| Formula | System | Method | Remark | Defect-induced shift of the same atom's O K-edge onset [eV] | O K-edge absorption centroid shift relative to the same atom without the defect [eV] |
|---|---|---|---|---|---|
| amorphous In-Ga-Zn oxide (In:Ga:Zn = 1:4:1) | O atom (neighbours Ga at 1.83 Å (which has 5 O), Ga at 1.93 Å (6 O), Zn at 2.10 Å (4 O), Ga at 2.12 Å (5 O); 3.88 Å from the defect) at an O vacancy (charge +2; the missing O was bonded to 1 In, 1 Ga and 1 Zn; nearest metals Zn at 2.2 Å, In at 2.4 Å, Ga at 2.7 Å, Ga at 3.2 Å and Ga at 3.8 Å) | LAK with a full core hole on r²SCAN geometries | such values missed their lab check; a learned potential made the glass | 0.21 | 0.16 |